Computed values

ZB InP, iridium on the indium site (IrIn), 1 in every 16 substituted / HSE06 (remark: doubtful) / total spin moment per cell: 2 Bohr magnetons
CaMgAsO4F in C2/c, Bi substituting for Ca, 1 in 4 / r2SCAN+rVV10 / total spin moment per cell: 1 Bohr magnetons / largest local magnetic moment (spin contribution): 0.270 Bohr magnetons
1T-TiS2, ruthenium on the titanium site (RuTi), 1 in every 9 substituted / r2SCAN+rVV10 (remark: doubtful: the moment doesn't fit the electron count, so bands are partly filled on this k-mesh) / total spin moment per cell: 1.709 Bohr magnetons / largest local magnetic moment (spin contribution): 0.953 Bohr magnetons
rhombohedral Cu3P2O8 in R3, rhombohedral, tin on the phosphorus site (SnP) (site 1 of 2), 1 in every 4 substituted / LDA (remark: not the ground state; doubtful: the moment doesn't fit the electron count, so bands are partly filled on this k-mesh) / total spin moment per cell: 2.455 Bohr magnetons / largest local magnetic moment (spin contribution): 0.574 Bohr magnetons
triclinic Ca2Ni2OF11 in P1, triclinic, pair in the far arrangement / r2SCAN+rVV10 / total spin moment per cell: 2 Bohr magnetons / largest local magnetic moment (spin contribution): 0.855 Bohr magnetons / pair interaction energy E_int (negative values indicate attraction): 0.001 eV
rhombohedral Sr2NH in R-3m, rhombohedral, neutral strontium monovacancy (VSr), cell size N_atoms = 28 / r²SCAN / total spin moment per cell: 2 Bohr magnetons / largest local magnetic moment (spin contribution): 0.595 Bohr magnetons
orthorhombic Sc2In2GaN5 in Immm, orthorhombic, cadmium on the scandium site (CdSc), 1 in every 6 substituted / PBEsol (remark: doubtful: the moment doesn't fit the electron count, so bands are partly filled on this k-mesh) / total spin moment per cell: 0.771 Bohr magnetons / largest local magnetic moment (spin contribution): 0.090 Bohr magnetons
2H-CuAlO2, iron on the copper site (FeCu), 1 in every 8 substituted / PBEsol / total spin moment per cell: 3 Bohr magnetons / largest local magnetic moment (spin contribution): 2.616 Bohr magnetons
monoclinic YCuW2O8 in P2/c, monoclinic, manganese on the copper site (MnCu), 1 in every 4 substituted / PBEsol / total spin moment per cell: 4 Bohr magnetons / largest local magnetic moment (spin contribution): 4.007 Bohr magnetons
tetragonal RuCoCu2 in P4/mmm, tetragonal, silver on the ruthenium site (AgRu), 1 in every 9 substituted / r²SCAN (remark: doubtful) / total spin moment per cell: 25.68 Bohr magnetons
Fe2Ga2S5, Cr substituting for Fe in a sheet, 1 in 8 / PBEsol (remark: not the ground state) / total spin moment per cell: 0.040 Bohr magnetons / largest local magnetic moment (spin contribution): 1.875 Bohr magnetons
chalcopyrite AgGaS2, tellurium on the silver site (TeAg), with 25% tellurium / revTPSS / total spin moment per cell: 1 Bohr magnetons / largest local magnetic moment (spin contribution): 0.355 Bohr magnetons
monoclinic AgTeO3 in P21/m, monoclinic, bismuth on the tellurium site (BiTe) (6-fold site), 1 in every 8 substituted / PBEsol / total spin moment per cell: 1 Bohr magnetons / largest local magnetic moment (spin contribution): 0.255 Bohr magnetons
Mn2Cr3AlS8 in R-3m, neutral Al-on-Mn antisite, 28-atom cell / vdW-DF-cx / total spin moment per cell: 3.926 Bohr magnetons / largest local magnetic moment (spin contribution): 4.186 Bohr magnetons
trigonal ordered Mg0.375Zn0.625S in P3m1, trigonal, phosphorus on the sulfur site (PS) (site 5 of 8), 1 in every 24 substituted / PBEsol / total spin moment per cell: 1 Bohr magnetons / largest local magnetic moment (spin contribution): 0.428 Bohr magnetons
α-Ga2O3 in R-3c, Au substituting for Ga, 1 in 16 / r2SCAN+D3(BJ)-ATM / total spin moment per cell: 2 Bohr magnetons / largest local magnetic moment (spin contribution): 0.906 Bohr magnetons
monoclinic PtNi2Ag3O6 in C2/m, monoclinic, neutral oxygen monovacancy (VO) (site 1 of 2), cell size N_atoms = 36 / HSE06 / total spin moment per cell: 9 Bohr magnetons / largest local magnetic moment (spin contribution): 1.708 Bohr magnetons
CsB2TaO6 in Pmn21, P substituting for O (site 1 of 4), 1 in 24 / r²SCAN / total spin moment per cell: 1 Bohr magnetons / largest local magnetic moment (spin contribution): 0.508 Bohr magnetons
cubic BaSi2, beryllium on the silicon site (BeSi), with 12.5% beryllium / HSE06 (remark: doubtful) / total spin moment per cell: 0.250 Bohr magnetons / largest local magnetic moment (spin contribution): 0.010 Bohr magnetons
In4P3Sb in P1, Pb substituting for In (site 1 of 8), 1 in 16 / LDA (remark: doubtful) / total spin moment per cell: 0.002 Bohr magnetons / largest local magnetic moment (spin contribution): 0.000 Bohr magnetons
monoclinic Hf2S2SeTe in Pm, monoclinic, niobium on the hafnium site (NbHf) (next to 2 S, 2 Se and 2 Te), 1 in every 8 substituted / r2SCAN+D3(BJ) (remark: doubtful: the moment doesn't fit the electron count, so bands are partly filled on this k-mesh) / total spin moment per cell: 1.224 Bohr magnetons / largest local magnetic moment (spin contribution): 0.711 Bohr magnetons
rhombohedral LiAg2BiCl6 in R3, rhombohedral, neutral chlorine monovacancy (VCl) (site 1 of 2), cell size N_atoms = 30 / LDA / total spin moment per cell: 0.997 Bohr magnetons / largest local magnetic moment (spin contribution): 0.488 Bohr magnetons
M-YTaO4 in C2/c, monoclinic, ruthenium on the tantalum site (RuTa), 1 in every 4 substituted / optPBE-vdW / total spin moment per cell: 3 Bohr magnetons / largest local magnetic moment (spin contribution): 1.865 Bohr magnetons
H6AsNO4 in I-42d, Sn substituting for As, 1 in 4 / TASK / total spin moment per cell: 0.996 Bohr magnetons